{"formula": "LiTaMo2O6", "sg": "R3", "xc": "HSE06", "calculated band gap [eV]": 2.61}
{"formula": "GaLaCa", "sg": "Cmcm", "xc": "r2SCAN", "calculated band gap [eV]": 0.00}
{"formula": "Ca6Pb2NH", "sg": "Fm-3m", "xc": "HSE06", "calculated band gap [eV]": 1.04}
{"formula": "MoAm6O12", "sg": "R-3", "xc": "HSE06", "calculated band gap [eV]": 1.08}
{"formula": "C6H5ClN6", "sg": "Pc", "xc": "HSE06", "calculated band gap [eV]": 4.10}
{"formula": "Ca2BaCs3Cl9", "sg": "P-3m1", "xc": "r2SCAN+rVV10", "calculated band gap [eV]": 5.74}
{"formula": "Bi2YNa3S6", "sg": "C2/m", "xc": "r2SCAN", "calculated band gap [eV]": 2.44}
{"formula": "C13H13F3O2", "sg": "P-1", "xc": "HSE06", "calculated band gap [eV]": 4.96}